Calculated properties

Li3CrMo2O6 (C2/m)
functional: optB86b-vdW
remark: not the ground state; doubtful: it includes the strain energy of another functional's geometry
E_mix (ref. LiMoO2 and LiCrO2, both R-3m): 44.48 meV per atom

Li3Cr2MoO6 (C2/m)
functional: optB86b-vdW
remark: doubtful: it includes the strain energy of another functional's geometry
E_mix (ref. LiMoO2 and LiCrO2, both R-3m): 44.33 meV per atom